- Cl8CrLi5 [Cmmm], neutral Li-site vacancy (site 2 of 2), 28-atom cell: r²SCAN net spin moment of the cell 5 μB, largest spin moment on one atom 2.702 μB
- AgBr6Cs2Cu [I4/mmm], Ba replacing Cs, 12.5% Ba: HSE06 net spin moment of the cell 1 μB, largest spin moment on one atom 0.111 μB
- rock-salt ZnO [Fm-3m], P substituting for O, 1 in 27: r²SCAN+D4 net spin moment of the cell 1 μB, largest spin moment on one atom 0.255 μB
- scheelite-type yttrium orthovanadate, Te replacing Y, 1 in 4: r²SCAN net spin moment of the cell 1 μB, largest spin moment on one atom 0.762 μB
- Br4KRb2Tl [P2/m], neutral Br-site vacancy (next to 2 K, 3 Rb and 1 Tl), 32-atom cell: r²SCAN net spin moment of the cell 1 μB, largest spin moment on one atom 0.218 μB
- SrH4O2I2 [C2/m], neutral H vacancy, 27-atom cell: r²SCAN net spin moment of the cell 1 μB, largest spin moment on one atom 0.293 μB
- ScPd2Ni [P4/mmm], Cu substituting for Ni, 12.5% Cu: HSE06 (remark: doubtful) net spin moment of the cell 2.015 μB
- Bi2Ge3O9 [P63/m], Be replacing Bi, 1 in 4: PBEsol (remark: doubtful) net spin moment of the cell 0.464 μB, largest spin moment on one atom 0.031 μB
- Al3GaInP5 [P1], neutral Al-site vacancy (site 2 of 3), 40-atom cell: AM05 (remark: doubtful: the moment doesn't fit the electron count, so bands are partly filled on this k-mesh) net spin moment of the cell 1.248 μB, largest spin moment on one atom 0.153 μB
- AuCuF5 [C2/c], neutral F-site vacancy (next to 1 Au), 28-atom cell: rVV10 net spin moment of the cell 3 μB, largest spin moment on one atom 0.691 μB
- Al3Ga2InP6 [P3m1], neutral Ga-site vacancy (site 2 of 2), 48-atom cell: LDA (remark: doubtful: the moment doesn't fit the electron count, so bands are partly filled on this k-mesh) net spin moment of the cell 1.146 μB, largest spin moment on one atom 0.554 μB
- In2GaAlSb4 [P-4m2], Cd substituting for In (site 2 of 3), 1 in 8: LDA (remark: doubtful) net spin moment of the cell 0.000 μB, largest spin moment on one atom 0.000 μB
- AgCa2Se4Y [P2/m], Br replacing Se (next to 2 Ag, 3 Ca and 1 Y), 1 in 16: r²SCAN (remark: doubtful: the moment doesn't fit the electron count, so bands are partly filled on this k-mesh) net spin moment of the cell 0.536 μB, largest spin moment on one atom 0.055 μB
- post-perovskite MgGeO3 [Cmcm], In substituting for Ge, 16.7% In: r²SCAN+D3(BJ) net spin moment of the cell 1 μB, largest spin moment on one atom 0.177 μB
- AsIn6N4P [P3m1], C replacing N (site 3 of 4), 1 in 12: r²SCAN (remark: doubtful) net spin moment of the cell 0.126 μB, largest spin moment on one atom 0.046 μB
- Cl7Mo2O2Tl [P-1], neutral O-site vacancy (site 1 of 2), 24-atom cell: r²SCAN net spin moment of the cell 6 μB, largest spin moment on one atom 2.342 μB